Within HSE06 hybrid DFT, LiCuSc2S4 [I-42m] (remark: without LO-TO splitting) is found to have a highest phonon wavenumber at q = 0 (without LO–TO splitting) of 348 1/cm. Within HSE06 hybrid DFT, CrB-type nickel monoboride (+2.25% shear strain between [100] and [010]) (remark: without LO-TO splitting) is found to have a highest phonon wavenumber at q = 0 (without LO–TO splitting) of 797 1/cm. Within GGA-PBEsol, Ge3Se4O2 [P1] (-1.2% biaxial strain in the (010) plane) (remark: without LO-TO splitting) is found to have a highest phonon wavenumber at q = 0 (without LO–TO splitting) of 755 1/cm. Within PET-OMat-S (machine-learned potential), Sc3In2Al2N7 [R-3m] (remark: without LO-TO splitting) is found to have a highest phonon wavenumber at q = 0 (without LO–TO splitting) of 651 1/cm.